1. WMo3S8 in Imm2, +2.4% biaxial strain in the (010) plane: MACE-MPA-0+D3(BJ) (machine-learned potential) E_strained − E_unstrained 21.09 meV per atom, mean in-plane normal stress in the tension-positive convention 7.442 GPa
2. AgLi5AlSn in R3m, No. 160: LDA DOS within ~0.2 eV of E_F 0.322 states/eV per atom
3. W3MoSe4Te4 in Pmm2, No. 25, -3% uniaxial strain along [001]: rev-vdW-DF2 calculated E_g 0.7 eV
4. Co5Cu in P-3m1, No. 164, +0.8% biaxial strain in the (0001) plane: MEAM (force field) E_strained − E_unstrained 1.514 meV per atom, mean in-plane normal stress in the tension-positive convention 2.651 GPa